Formula  Symmetry  System  Method  Enthalpy of solution of Rh substituting for Ta [eV]  Solution energy of Rh on the Ta site at saturation [eV]  Volume change per Rh atom substituting for Ta [Å^3]
orthorhombic YTa₂N₄  Cmcm, #63  dilute Rh solute  GGA-PBEsol  2.28  2.51  -1.3